At the PBEsol level, rutile TiO2 with 1 Y for Ti and 1 P for Ti in 8 formula units (lowest arrangement found, stress-free, space group P1, the ideal rutile cell's axes a ≤ b) (remark: not checked against measurements; undoped rutile TiO2 comes out much too soft; includes local shifts around the defects) shows a mean polar displacement Δ_Ti along a of 0.064 Å, a polar displacement parallel to b averaged over titanium sites of 0.014 Å and a site-averaged Ti polar displacement δc of 0.102 Å.
According to r²SCAN+rVV10, perovskite SrTiO3 (stress-free, space group Cc, pseudocubic axes a ≤ b ≤ c) (remark: not checked against measurements; functionals disagree on whether it's polar; its symmetry isn't settled; omits the quantum motion that keeps real SrTiO3 non-polar) has a mean polar displacement Δ_Ti along a of 0.034 Å, a polar displacement parallel to b averaged over titanium sites of 0.033 Å and a site-averaged Ti polar displacement δc of 0.033 Å.